formula; space group; system; functional; remark; vertical luminescence energy for valence-band hole capture, initial defect charge +3 [eV]; vertical optical ionization energy, hole to the valence band, initial charge state +4 [eV]
monoclinic HfO2; P21/c; interstitial Ta, net spin 1 μB at charge +4 and 0 μB at charge +3; r²SCAN; "the spin is unsure; the host also self-traps holes; such energies were too low in their lab check"; 1.60; 3.07